Formula & Symmetry & Case & Theory & Result \\
\hline
IrZr$_6$P$_2$ & P$\bar{6}$2m, hexagonal & 193Ir Mössbauer resonance & r2SCAN & Ir IS vs. Ir metal 2.88 mm/s \\
Pt$_2$IrCa$_8$ & Cm, monoclinic & 193Ir Mössbauer resonance & r2SCAN & Ir IS vs. Ir metal 2.30 mm/s \\
Ir$_2$AlSr$_6$O$_{12}$ & C2/m, monoclinic & 193Ir Mössbauer resonance & r2SCAN & Ir IS vs. Ir metal -0.61 mm/s \\
IrNi$_4$Ta & F$\bar{4}$3m, cubic & 193Ir Mössbauer resonance & r2SCAN & Ir IS vs. Ir metal 0.30 mm/s; QS(Ir) 0.00 mm/s \\
IrMnSe$_4$ & P2/m, monoclinic & 193Ir Mössbauer resonance & r2SCAN+rVV10 & Ir IS vs. Ir metal -0.62 mm/s \\
Sn$_6$Ir$_4$Zr & I$\bar{4}$2m, tetragonal & 193Ir Mössbauer resonance & r2SCAN & Ir IS vs. Ir metal -0.67 mm/s \\
ZnAgIrLa$_2$ & P2$_1$/m, monoclinic & 193Ir Mössbauer resonance & r2SCAN & Ir IS vs. Ir metal 2.30 mm/s \\
IrV$_5$ & Cmmm, orthorhombic & 193Ir Mössbauer resonance & r2SCAN & Ir IS vs. Ir metal 1.87 mm/s \\
In$_5$IrLa$_3$ & P$\bar{6}$2m, hexagonal & 193Ir Mössbauer resonance & r2SCAN & Ir IS vs. Ir metal 0.47 mm/s \\
IrYAsO & P4/nmm, tetragonal & 193Ir Mössbauer resonance & r2SCAN & Ir IS vs. Ir metal -0.79 mm/s \\
PtIr$_2$ & Immm, orthorhombic & 193Ir Mössbauer resonance & r2SCAN & Ir IS vs. Ir metal -0.26 mm/s \\
Zn$_4$CuIr & Cmcm, orthorhombic & 193Ir Mössbauer resonance & r2SCAN & Ir IS vs. Ir metal -1.05 mm/s \\
IrNi$_{12}$Ge$_3$ & P4/mmm, tetragonal & 193Ir Mössbauer resonance & r2SCAN & Ir IS vs. Ir metal 0.97 mm/s \\
SrIrF$_6$·2H$_2$O & P2$_1$/c, monoclinic & 193Ir Mössbauer resonance & r2SCAN & Ir IS vs. Ir metal -1.70 mm/s \\
Sn$_3$IrRh$_4$Sr$_2$ & P$\bar{4}$m2, tetragonal & 193Ir Mössbauer resonance & r2SCAN & Ir IS vs. Ir metal 0.72 mm/s \\
Zr4Ir & I4/m & 193Ir Mössbauer spectrum & r2SCAN & Ir IS vs. Ir metal 1.85 mm/s \\